First-principles data

Task: estimate the r²SCAN result for HgMg₂Te₃ (Imm2, #44).
Answer: hole conductivity effective mass (directional harmonic mean) 0.355 m_0, Hill-averaged shear modulus G_H 13.66 GPa, E_VRH 36.64 GPa, Poisson's ratio (Voigt–Reuss–Hill average) 0.341 and v_L (polycrystal) 3.333 km s⁻¹

Q: What does r²SCAN give for CoTa₂O₆ (P4₂/mnm, #136)?
A: The largest on-site spin moment is 2.688 μB.

Task: estimate the PBEsol+SOC result for Mg₄Pd₃Cd (R3̄m, #166).
Answer: DOS near E_F (about ±0.2 eV) 0.360 states/eV per atom

Task: estimate the HSE06 result for HfO₂ (P4₂/nmc, #137) (-1.6% uniaxial deformation along [110]) (remark: doubtful).
Answer: hole conductivity effective mass (directional harmonic mean) 1.118 m_0